Calculated properties

- RbHgScF6 [P312], [11-20] axis strained uniaxially by +2.4%: r2SCAN low-frequency dielectric constant 7.5
- Ti4C3N [P4/mmm]: r2SCAN mass density 5.035 g/cm³, average nearest-neighbor distance ⟨dNN⟩ 2.141 Å, a-axis length 3.043 Å, unit cell dimension c 8.603 Å, average nearest-neighbor distance at the 6-coordinate Ti site 2.151 Å
- potassium auride [Fm-3m]: LDA calculated energy gap 1.89 eV
- K2Li4BiAs [Pmm2]: HSE06 volume per atom 26.2 Å^3/atom
- Sc3Zr [Pm-3m]: HSE06 frequency of the lowest Γ-point optical mode (negative values denote imaginary frequencies) 113.3 cm⁻¹
- VPd2Al [Fm-3m]: HSE06 (remark: not the ground state) volume per atom 14.8 Å^3/atom
- cubic antiperovskite Ca3SnO: HSE06 (remark: without LO-TO splitting) maximum zone-center phonon frequency (no LO-TO splitting) 291 cm⁻¹
- L12 CrPt3, under biaxial strain of +0.75% in the (001) plane: WC magnetic moment 0.66 μB per atom; vs observed: unstrained CrPt3 (Cu3Au type, Pm-3m): saturation moment per atom = 0.545 μB (0 K, ordered state)